Computed values

1. As<sub>2</sub>CaO<sub>7</sub>Sr (space group P-1, no. 2): r²SCAN electric field gradient V<sub>zz</sub> at Sr -7.89 ×10²¹ V/m², η<sub>Q</sub>(Sr) 0.92, modulus of the strontium nuclear quadrupole coupling e²Qq/h 58.2 MHz, max. NQR freq. (Sr) 9.00 MHz, electric field gradient V<sub>zz</sub> at Ca -2.84 ×10²¹ V/m², η<sub>Q</sub>(Ca) 0.98
2. Ag<sub>2</sub>Ca<sub>3</sub>In<sub>4</sub> (space group C2/m, no. 12): r²SCAN electric field gradient V<sub>zz</sub> at Ag 13.0 ×10²¹ V/m², η<sub>Q</sub>(Ag) 0.03
3. In<sub>6</sub>ScZr (space group P4/mmm, no. 123): r²SCAN electric field gradient V<sub>zz</sub> at Sc 0.46 ×10²¹ V/m², η<sub>Q</sub>(Sc) 0.00, modulus of the scandium nuclear quadrupole coupling e²Qq/h 2.46 MHz, max. NQR freq. (Sc) 0.527 MHz, electric field gradient V<sub>zz</sub> at Zr -1.05 ×10²¹ V/m², η<sub>Q</sub>(Zr) 0.00
4. AsCNTi<sub>3</sub> (space group P-3m1, no. 164): r²SCAN electric field gradient V<sub>zz</sub> at N 0.03 ×10²¹ V/m²
5. SrCuZn11 (space group C2/m): r²SCAN electric field gradient V<sub>zz</sub> at Sr 2.03 ×10²¹ V/m², η<sub>Q</sub>(Sr) 0.49, modulus of the strontium nuclear quadrupole coupling e²Qq/h 15.0 MHz, max. NQR freq. (Sr) 2.45 MHz, electric field gradient V<sub>zz</sub> at Cu -0.48 ×10²¹ V/m², η<sub>Q</sub>(Cu) 0.48
6. C<sub>6</sub>H<sub>22</sub>Cl<sub>4</sub>N<sub>2</sub>Sn (space group P-1, no. 2): r2SCAN+rVV10 electric field gradient V<sub>zz</sub> at N 2.07 ×10²¹ V/m², η<sub>Q</sub>(N) 0.95, modulus of the nitrogen nuclear quadrupole coupling e²Qq/h 1.02 MHz, max. NQR freq. (N) 1.01 MHz, electric field gradient V<sub>zz</sub> at Sn -54.8 ×10²¹ V/m², η<sub>Q</sub>(Sn) 0.03
7. copper silver selenide (AgCuSe) (space group C2/m, no. 12): r²SCAN electric field gradient V<sub>zz</sub> at Ag 5.12 ×10²¹ V/m², η<sub>Q</sub>(Ag) 0.70, electric field gradient V<sub>zz</sub> at Cu -5.01 ×10²¹ V/m², η<sub>Q</sub>(Cu) 0.34, modulus of the copper nuclear quadrupole coupling e²Qq/h 26.7 MHz, max. NQR freq. (Cu) 13.6 MHz
8. O<sub>7</sub>P<sub>2</sub>PbRb<sub>2</sub> (space group C2/c, no. 15): r²SCAN electric field gradient V<sub>zz</sub> at Rb -3.37 ×10²¹ V/m², η<sub>Q</sub>(Rb) 0.19, modulus of the rubidium nuclear quadrupole coupling e²Qq/h 10.9 MHz, max. NQR freq. (Rb) 5.47 MHz, electric field gradient V<sub>zz</sub> at Pb 8.58 ×10²¹ V/m², η<sub>Q</sub>(Pb) 0.19
9. Ca2RhAuN (space group P4/mmm): r²SCAN electric field gradient V<sub>zz</sub> at N -3.32 ×10²¹ V/m², η<sub>Q</sub>(N) 0.00, modulus of the nitrogen nuclear quadrupole coupling e²Qq/h 1.64 MHz, max. NQR freq. (N) 1.23 MHz
10. InSeBr (space group P21/c): r2SCAN+rVV10 electric field gradient V<sub>zz</sub> at Br -9.53 ×10²¹ V/m², η<sub>Q</sub>(Br) 0.63, modulus of the bromine nuclear quadrupole coupling e²Qq/h 71.1 MHz, max. NQR freq. (Br) 37.8 MHz
11. Co<sub>4</sub>Ti<sub>3</sub>Zr<sub>2</sub> (space group P2<sub>1</sub>/c, no. 14): r²SCAN electric field gradient V<sub>zz</sub> at Zr 3.18 ×10²¹ V/m², η<sub>Q</sub>(Zr) 0.35, modulus of the zirconium nuclear quadrupole coupling e²Qq/h 13.5 MHz, max. NQR freq. (Zr) 3.97 MHz
12. SbTeAt (space group P3m1): r2SCAN+rVV10 electric field gradient V<sub>zz</sub> at Sb 0.77 ×10²¹ V/m², η<sub>Q</sub>(Sb) 0.00, modulus of the antimony nuclear quadrupole coupling e²Qq/h 10.2 MHz, max. NQR freq. (Sb) 3.05 MHz, electric field gradient V<sub>zz</sub> at Te -7.44 ×10²¹ V/m², η<sub>Q</sub>(Te) 0.00